{"formula": "zincblende gallium monoarsenide", "case": "Ti interstitial (Ti_{i}), charge +1, spin 3/2, about Td symmetry, nucleus: As with 4 Ga at 2.39 to 2.46 Å, 5.02 Å from the atom with the most spin, mean of 4 alike", "xc": "DFT-HSE06", "remark": "the isotropic part lacks core polarization; in a test radical the isotropic part was over 25% off the all-electron value", "isotropic ⁷⁵As hyperfine coupling a [MHz]": 9.50, "axial ⁷⁵As hyperfine coupling b (A∥ = a + 2b) [MHz]": -0.66}